crystal	space group	case	functional	remark	result
Mo (110), bare	-	reaction Ru(tmm)(CO)3 → Ru(tmm)(CO)2* + CO* (Ru(tmm)(CO)3 = tricarbonyl(trimethylenemethane)ruthenium) at a full inhibitor layer of acetic acid (bound by AcOH → C2H3O* + O* + ½ H2; 3.9 per nm²), 1.54 nm² cell, gas at 10 Pa	transition-state theory on rev-vdW-DF2//r2SCAN+rVV10	not checked against measurements; from a constrained structure, not a true saddle; with estimated vibrations	log10 of the rate constant of the reaction from the adsorbed state in s⁻¹ (250 °C) 1.7
wurtzite Al0.83Sc0.17N with Ga on 8.33% of the cation sites	-	stress-free, one quasi-random Al36Sc8Ga4N48 cell, uniform polarization reversal through the layered hexagonal structure	DFT (LDA)	-	spontaneous polarization (half the charge switched along c) 125.0 μC/cm²
the reaction SiClOCH(CH3)2* → CH3CH(CH3)O* + SiCl* on Si-terminated C54-TiSi2(111)	-	-	rev-vdW-DF2	this method missed its lab check	activation barrier from the adsorbed reactant 0.63 eV
Cu	Fm-3m	adsorbed atomic S on the (111) surface, unreconstructed, with the A step (close-packed, with a square microfacet), on the vicinal (557) surface with terraces 12.4 Å wide, one S per 7.6 Å of step, with S in the terrace's middle, in an hcp hollow, bonded to 3 Cu of the terrace	DFT (PBEsol)	not checked against measurements	energy relative to its best terrace site 0.10 eV
CH$_{3}$N(CH$_{3}$)CH$_{2}$CHNCH$_{3}$ on Ni/Si-terminated NiSi(111)	-	-	r2SCAN+rVV10//rev-vdW-DF2	the same calculation in rev-vdW-DF2 missed its lab check	adsorption energy (negative if bound) -3.11 eV; formation energy (against CH4(g), NH3(g) and H2(g)) 3.66 eV
wurtzite Al0.67Sc0.33N with Ca on 8.33% of the cation sites and O on 8.33% of the anion sites	-	stress-free, one quasi-random Al28Sc16Ca4N44O4 cell, single domain	DFT (PBEsol)	not checked against measurements	piezoelectric constant e33 2.55 C/m²; piezoelectric constant e31 -0.74 C/m²; piezoelectric constant e15 -0.31 C/m²; piezoelectric constant e31,f of a clamped film -2.58 C/m²
low-density amorphous structure of InGaZnO$_{4}$ at 4.75 grams per cubic centimetre	-	O atom (bonded to 1 In, 1 Ga and 1 Zn; 3.07 Å from the defect) at an O vacancy holding two H (charge +2; as one H on metal and a hydroxyl; the missing O was bonded to 2 In and 1 Ga; nearest metals Ga at 1.7 Å, In at 2.0 Å, In at 2.3 Å, In at 3.6 Å and Zn at 4.6 Å)	DFT (r2SCAN)	not checked against measurements; a learned potential made the glass; without the cell's charged background, about 0.2 eV higher per unit of positive charge; with the core hole its sign may differ	initial-state O 1s binding-energy shift (relative to its element's mean in the defect-free film) 0.24 eV; initial-state O 1s binding-energy shift (relative to the same atom without the defect) 0.33 eV
NH$_{2}$-functionalized α-cristobalite SiO$_{2}$(101) (4.9 groups/nm²)	-	surface O atom (bonded to 2 Si; 1.9 Å below the surface's top heavy atom; one of 20 alike)	PBEsol ΔSCF on r2SCAN+rVV10 geometries	its lab check passed, but had no case like this; one of several forms of this termination; the surface is metastable, as it has a lower form	core-level O 1s binding energy (from the vacuum level, calibrated to one measured line) 536.38 eV; core-level O 1s binding-energy shift (relative to the substrate's own line) 0.02 eV
monoclinic ZrO$_{2}$	-	$\mathrm{H_{i}}$–$\mathrm{O_{i}}$ pair, charge 0, spin 1/2, about C1 symmetry, nucleus: Zr with 8 O at 2.06 to 2.31 Å, 2.2 Å from the atom with the most spin	r2SCAN on HSE06 geometries	this charge is never the stable one; the isotropic part lacks core polarization; in a test radical the isotropic part was over 25% off the all-electron value	axial ⁹¹Zr hyperfine coupling b (A∥ = a + 2b) 0.73 MHz
corundum (Al$_{2}$O$_{3}$)	-	$\mathrm{C_{O}}$–$\mathrm{N_{O}}$ pair, charge +2, spin 1/2, about C1 symmetry, nucleus: Al with 5 O at 1.84 to 1.99 Å and 1 C at 2.15 Å, 2.15 Å from the atom with the most spin	PBEsol on HSE06 geometries	the isotropic part lacks core polarization	isotropic ²⁷Al hyperfine coupling a 39.9 MHz; axial ²⁷Al hyperfine coupling b (A∥ = a + 2b) 6.36 MHz
a free-standing (001) film of 6 cation layers cut from tetragonal (P42/nmc) HfO2	-	indexed on a 3.6 × 3.6 × 5.2 Å cell, with 3 H2O taken up on each face per 25 Å² cell	r2SCAN on r2SCAN+rVV10 geometries	not checked against measurements; the film left that phase as it relaxed, and what it became depends on the search	excess energy per surface area (mean of both faces, relative to the crystal and free H2O at 0 K) -0.812 J/m²; energy relative to the bulk monoclinic (P21/c) phase and free H2O at 0 K -67.1 meV per cation
gas-phase abstraction from BCl$_{3}$ by SiH$_{3}$ to form BCl$_{2}$ and SiH$_{3}$Cl	-	-	transition-state theory with Eckart tunneling on PW6B95-D3(BJ)//ωB97X-D3(BJ)	-	log10 of the rate constant in cm³ molecule⁻¹ s⁻¹ (100 °C, high-pressure limit) -19.0; log10 of the rate constant in cm³ molecule⁻¹ s⁻¹ (200 °C, high-pressure limit) -17.7; log10 of the rate constant in cm³ molecule⁻¹ s⁻¹ (300 °C, high-pressure limit) -16.9; log10 of the rate constant in cm³ molecule⁻¹ s⁻¹ (400 °C, high-pressure limit) -16.3